When the reaction 3 Mo(PF3)6(g) + SiCl4(g) + 2 H2(g) → Mo3Si(s) + 18 PF3(g) + 4 HCl(g) is calculated with rev-vdW-DF2 (remark: this method missed its lab check, putting depositions too far uphill), the electronic reaction energy is 10.88 eV, the reaction free energy with each gas at 1 bar (200 °C) is -3.09 eV, the reaction free energy with each gas at 1 bar (300 °C) is -5.73 eV and the reaction free energy with each gas at 1 bar (400 °C) is -8.32 eV.
We ran optB88-vdW//rev-vdW-DF2 on the reaction Ta(N(CH3)2)5(g) + 3 AlH3(N(CH3)3)(g) → Al3Ta(s) + 3 N(CH3)3(g) + 5 CH3NCH2(g) + 7 H2(g) (remark: this method missed its lab check, putting depositions too far uphill) and found that its electronic reaction energy is 6.60 eV, its reaction free energy with each gas at 1 bar (200 °C) is -1.67 eV, its reaction free energy with each gas at 1 bar (300 °C) is -3.17 eV and its reaction free energy with each gas at 1 bar (400 °C) is -4.68 eV.